{"compound": "Co₂Hf₃Ge₃", "space_group": "No. 63", "method": "SevenNet-0 (machine-learned potential)", "formation energy per atom [eV atom⁻¹]": -0.69}